gaseous InCl3(OMe2)⁺, doublet, cation of: trichloro(dimethyl ether)indium | ωB97X-D3(BJ) | largest Cl–In–O bond angle 108 deg
gaseous InCl3(OMe2), name: trichloro(dimethyl ether)indium | ωB97X-D3(BJ) | largest Cl–In–O bond angle 99 deg